We ran PBEsol on an orthorhombic Al8FeRh2(001) slab (Immm) (16.0-Å-thick slab) (remark: not the ground state) and found that its net spin moment is 0.1 μB/atom.

When an orthorhombic CoFe5Pt4(110) slab (Pmmm) (8.6-Å-thick slab) is calculated with vdW-DF2, the net spin moment is 1.7 μB/atom.

When monoclinic Fe3Mn2Pd (C2/m) is calculated with r²SCAN, the net spin moment is 2.5 μB/atom.

When the (10-10) surface of BaCoO2 (P3121) (6.6 Å film) is calculated with HSE06, the net spin moment is 0.8 μB/atom.

When the (100) surface of U2Pt2In (P42/mnm) (14.8 Å film) is calculated with PBEsol (remark: doubtful), the net spin moment is 0.6 μB/atom.

When a nanosheet of monoclinic HfS2Se2V (C2/m) (1-layer slab) is calculated with HISS, the net spin moment is 0.2 μB/atom.

In experiments on FePd3 (phase not stated), the saturation moment per atom is 1.09 μB (atomically ordered, extrapolated to 0 K and infinite field, magnetic induction). When tetragonal FePd3 (I4/mmm) is calculated with r2SCAN+SOC, the net spin moment is 1.0 μB/atom.

We ran HSE06 on tetragonal AsDyORu (P4/nmm) and found that its net spin moment is 1.2 μB/atom.

We ran PBEsol on triclinic Fe3Ga2Ru (P1) (remark: doubtful: it relaxed to a cell whose proportions differ from the given one's by over 8%) and found that its net spin moment is 1.2 μB/atom.

We ran HISS on a rhombohedral AuCoO2(11-20) slab (R-3m) (12.9-Å-thick slab) and found that its net spin moment is 0.2 μB/atom.

We ran rVV10 on monoclinic Cl4CrI2V (C2/m) (remark: not the ground state) and found that its net spin moment is 0.6 μB/atom.

We ran PBEsol+SOC on tetragonal NpS2 (P4/nmm) and found that its net spin moment is 1.0 μB/atom.

When rhombohedral F6FrRh (R-3) is calculated with PBEsol, the net spin moment is 0.2 μB/atom.

We ran vdW-DF-cx on rhombohedral Te8Ti3V (R-3m) and found that its net spin moment is 0.1 μB/atom.

When SrRhO4 (C2/c) is calculated with HSE06, the net spin moment is 0.5 μB/atom.

We ran PBEsol on an orthorhombic Au5FePd6(010) slab (Cmmm) (11.9-Å-thick slab) and found that its net spin moment is 0.4 μB/atom.